DFT results

Q: What does r2SCAN+rVV10 give for polar orthorhombic (Pca21) ZrO2 with uncompensated vacancies on 3.12% of the O sites ((111) film at +2% biaxial strain, Zr32O62 cell)?
A: The mean Bader charge of Zr is 2.62 e.

Q: What does r2SCAN+rVV10 give for antipolar orthorhombic (Pbca) ZrO2 with N on 3.12% of the anion sites and H on 3.12% of the anion sites (Zr32O60N2H2 cell at its equilibrium lattice parameters)?
A: The mean Bader charge of Zr is 2.67 e, the mean Bader charge of O is -1.35 e, the mean Bader charge of N is -1.67 e and the mean Bader charge of H is -0.65 e.